Computed values

r²SCAN predicts that BiSbAsPO10 (P1, No. 1) (remark: doubtful: it includes the strain energy of another functional's geometry) has an energy relative to the composition-weighted average of BiSbAs2O10 and BiSbP2O10 in their P-1 forms of 6.410 meV atom⁻¹.